Computed values

[optB88-vdW] hexagonal AuCaAs (P-6m2, no. 187), +3% uniaxial deformation along [1-100]: volume = 23.2 Å³ per atom
[DFT (r2SCAN)] orthorhombic MgCaSr2O4 (Cmmm, no. 65) (remark: doubtful: the cell and its end members may not have kept one structure): energy of mixing from Ca3MgO4 and Sr3MgO4 in the Cmmm structure = 63.61 meV/atom
[DFT (LDA)] tetragonal PbCd2S2Te (I-4m2, no. 119): formation energy = -0.41 eV per atom
[DFT (r2SCAN)] Ba2Nb2O7 (C2/m): formation energy = -3.14 eV per atom
[LDA (VWN)] CuAl2-type In2Ag, (001) plane strained biaxially by -3%, remaining dimensions unchanged: calculated band gap = 0.00 eV; vs measured: unstrained In2Ag (C16, I4/mcm): band gap = 0 eV (a metal, no gap)
[DFT-PBEsol] monoclinic Hg3Se2Te (C2, no. 5): formation energy = -0.15 eV per atom
[DFT (r2SCAN)] rhombohedral AlScBi2O6 (R-3, no. 148): lowest optical phonon at the zone centre (negative if imaginary) = 89.30 cm⁻¹, mean lattice thermal conductivity at 300 K = 3.277 W/(m K), lattice thermal conductivity across the c axis at 300 K = 3.154 W/(m K), lattice thermal conductivity along the c axis at 300 K = 3.524 W/(m K), mean lattice thermal conductivity at 300 K with a single isotope of each element = 3.278 W/(m K)
[r2SCAN+SOC] tetragonal AgMgY4 (P4/mmm, no. 123): calculated band gap = 0.00 eV
[DFT (r2SCAN)] baddeleyite-type TaNO: static dielectric constant = 25.2
[DFT (r2SCAN)] orthorhombic Au4Rb4SeS3 (Imm2, no. 44): formation energy = -0.89 eV per atom
[DD-r2SCANH] tetragonal Ag2GeMoN4 (I-4, no. 82): calculated smallest direct gap = 1.911 eV
[DFT (LDA)] tetragonal MgRb2GeTe4 (I-42m, no. 121), (100)-plane biaxial strain: -0.8%: energy relative to the unstrained cell = 0.654 meV/atom, mean in-plane stress, positive in tension = -0.405 GPa